DFT results

[r²SCAN + T-matrix and Boltzmann transport] 4H-silicon carbide [P63mc], B at an interstitial site, polytype 4H, defect charge +3, defect conc. 1E20/cm3, temp. 300 K, RTA, excl. free-carrier scattering (remark: this method missed its lab check on dopants that give free carriers; the defect's scattering is probably a little low): vibrational frequency below which modes carry 50% of the phonon heat flux = 4.0 THz, MFP below which phonons contribute 50% of the lattice thermal conductivity = 1100 nm
[r²SCAN + T-matrix and Boltzmann transport] cubic carbon (C) [Fd-3m], substitutional Sr atom, 1 × 10²⁰ cm⁻³ defects in the -1 charge state, 1 unpaired electron each, at 300 K in the relaxation time approximation, excluding scattering by free carriers (remark: this method missed its lab check on dopants that give free carriers; leaves out scattering by the defect's spin or reorientation; its structure depends on the supercell's size): vibrational frequency below which modes carry 50% of the phonon heat flux = 12 THz, MFP below which phonons contribute 50% of the lattice thermal conductivity = 120 nm
[r²SCAN + T-matrix and Boltzmann transport] alpha-Al2O3 [R-3c], Cd on Al's site, charge -1, no free-carrier scattering, 1e20 defects/cm³, 300 K, relaxation-time approximation (remark: this method missed its lab check on dopants that give free carriers; the defect's scattering is probably a little low; may not be converged in the phonon mesh): vibrational frequency below which modes carry 50% of the phonon heat flux = 5.3 THz, MFP below which phonons contribute 50% of the lattice thermal conductivity = 34 nm